According to PBEsol+DMFT, the neutral point defect V_Ag in Rb2AgCrCl6 (Fm-3m) (40-atom simulation cell) has a largest lasting moment of a d shell in the paramagnet of 3.163 μB and a largest instantaneous moment of a d shell of 3.332 μB.
At the PBEsol+DMFT level, Cr5Co (Cmmm) shows a largest lasting moment of a d shell in the paramagnet of 0.850 μB and a largest instantaneous moment of a d shell of 2.060 μB.